Computed values

a-HfO$_{2}$ slab with 6.7 surface OH per nm², reaction O-H* + Hf(MeCp)2Me(OMe) → O-Hf(MeCp)2Me* + MeOH (Hf(MeCp)2Me(OMe) = methoxo(methyl)bis(methylcyclopentadienyl)hafnium) at a full inhibitor layer of acetylacetone (enol) (bound by Hacac + OH* → C5H7O2* + H2O; 3.3 per nm²), lateral cell area: 1.19 nm² by rev-vdW-DF2//r²SCAN+rVV10 (remark: not checked against measurements; a spectator ligand has slipped on or left its metal; a surface atom is drawn up, over an unknown barrier; one patch of a glass that a learned potential made) -> reaction energy before product desorption, relative to the separated reactants 1.98 eV, energy of the separated products relative to the separated reactants 2.89 eV
W(110) with 3.5 F per nm² on its terrace, etch step *WOF2 + *F → WOF3(g) (the W is an adatom, and takes F from the terrace), 1.13 nm² cell by rev-vdW-DF2//r²SCAN+rVV10 (remark: not checked against measurements; the open-shell product is less sure) -> energy of reaction with the products at infinite separation 4.48 eV, E$_{des}$ of the gaseous product 4.54 eV, E$_{des}$ (from the most stable adsorbed form found) 4.68 eV